formula & symmetry & case & method & remark & result \\
\hline
hexagonal palladium silicide (Pd2Si) & P-62m & V_Si–F complex, the lowest of the inequivalent Si sites, F next to 1 Si, host Si displaced off the lattice sites, including the vacancy's formation, F taken from HF with release of H2, removed Si referred to the pure element & PBEsol on rescaled r²SCAN geometries & not checked against measurements & dissolution energy neglecting zero-point vibrations 4.21 eV; solution energy with zero-point vibrational energy (ZPVE) evaluated at the r2SCAN level 4.14 eV \\
gas-phase dissociative electron attachment e⁻ + Al(CH2Ph)Cl2 → Al(CH2Ph)Cl + Cl⁻ & - & - & r²SCAN-D4//ωB97X-D3(BJ) & not checked against measurements & thermochemical threshold at 0 K 1.41 eV \\
tetragonal hafnium silicate (HfSiO4) & I41/amd & substitutional Mn impurity at the Hf site (Mn(Hf)), ground-state structure at each charge state q & HSE06 & not checked against measurements & relaxation volume at charge -1, Fermi level at the top of the valence band -3.5 Å3; relaxation volume for q = -1, EF at the CBM -7.5 Å3 \\
gas-phase dissociative electron attachment e⁻ + InHEt2 → InHEt + C2H5⁻ & - & - & PBE0-D3(BJ)//ωB97X-D3(BJ) & not checked against measurements & thermochemical threshold at 0 K 2.72 eV \\
layer of adsorbed C5H7O2 on a Mo(321) slab & - & 1.67 nm² cell, acac: acetylacetonate & RPBE//rev-vdW-DF2 & not checked against measurements & ΔEf per adsorbate at θ = 0.6 nm⁻² (ref. CH4(g), H2O(g), H2(g)) 4.36 eV; ΔEf per adsorbate at θ = 1.2 nm⁻² (ref. CH4(g), H2O(g), H2(g)) 4.37 eV; ΔEf per adsorbate at θ = 1.8 nm⁻² (ref. CH4(g), H2O(g), H2(g)) 4.29 eV; ΔEf per adsorbate at θ = 2.4 nm⁻² (ref. CH4(g), H2O(g), H2(g)) 4.33 eV; ΔEf per adsorbate at θ = 3.0 nm⁻² (ref. CH4(g), H2O(g), H2(g)) 4.97 eV; ΔEf per adsorbate at θ = 3.6 nm⁻² (ref. CH4(g), H2O(g), H2(g)) 5.46 eV \\
monoclinic (P21/c) ZrO2 & - & stress-free & r²SCAN+rVV10 & - & theoretical density 5.839 g/cm3; ω_eff of the polar phonons 349 cm⁻¹ \\
gas-phase dissociative ionization e⁻ + Ta(NMe2)2 → Ta(NMe2)⁺ + NMe2 + 2 e⁻ & - & - & PBE0-D3(BJ)//ωB97X-D3(BJ) & not checked against measurements; a ground state's spin is unsure & thermochemical threshold at 0 K 10.18 eV \\
monoclinic IGZO (InGaZnO4) & P2/m & Si-vacancy pair (Si(Ga)–V(In)), Ga and Zn ordered in rows, charge -1, spin 1/2, on the In site with 6 O at a mean 2.19 Å, about C1 symmetry, nucleus: Si with 4 O at 1.62 to 1.68 Å, part of the defect, 3.82 Å from the atom with the most spin & r²SCAN on HSE06 geometries & the isotropic part lacks core polarization & isotropic part of the ²⁹Si hyperfine tensor 0.19 MHz; anisotropic HF interaction constant b for ²⁹Si (defined by A∥ = a + 2b) -0.24 MHz \\